Simulation summary

When CuMoFr₂I₆ in Fm3̄m, No. 225 is calculated with PBEsol (remark: not the ground state), the net magnetic moment μ is 0.3 μB per atom.
When Zn₂HgS₂Te in P3m1, No. 156 is calculated with LDA, the stiffness matrix element C44 is 20.58 GPa, the isotropic Poisson ratio (VRH) is 0.341, the polycrystalline P-wave velocity is 3.958 km/s, the transverse sound velocity vt of the polycrystalline aggregate is 1.947 km/s and the Debye temperature from elastic wave velocities is 227.2 K.
We ran r2SCAN on SnTi₂PbO₆ in R3m, No. 160 and found that its total (electronic + ionic) dielectric constant is 98.
We ran TPSS on Pt₃Co in Pm3̄m, No. 221 (+3.6% shear strain between [110] and [001]) and found that its near-Fermi-level density of states (DOS, window half-width ≈ 0.2 eV) is 1.046 states/eV per atom, its Fermi velocity averaged over the Fermi surface is 3.495 10⁵ m/s, its spin polarisation in the vicinity of the Fermi level is -21.82 %, its highest spin magnetic moment among all atomic sites is 2.042 μ_B, its strain energy Es is 7.551 meV per atom and its shear stress τ is 4.648 GPa. Experimentally, unstrained Pt3Co (L1_2 ordered, Pm-3m) has an ordered moment of 1.64 μB (for Co, bulk, chemically ordered, polarized neutron scattering).
When ZnBeTe₂ in P3m1, No. 156 (-0.75% biaxial strain in the (0001) plane) is calculated with r2SCAN, the lattice parameter a is 4.118 Å, the lattice constant c is 6.890 Å, the D_calc is 5.409 g cm⁻³, the nearest-neighbor distance averaged over all atoms is 2.501 Å, the minimum first-shell coordination distance d_min of Te is 2.455 Å and the d_max from Te to its first coordination shell is 2.629 Å.
When Al₃RhRu₄Ti₂ in P4mm, No. 99 is calculated with PBEsol, the formation energy is -0.8 eV/atom.
We ran DD-PBE0 on ordered LiAl₀.₅Ga₀.₅I₄ in C2, No. 5 (-0.75% uniaxial strain along [001]) and found that its calculated minimum direct energy gap is 4.878 eV.
When RuCrZrTa in P4mm, No. 99 is calculated with HSE06, the volume is 16 Å³/atom.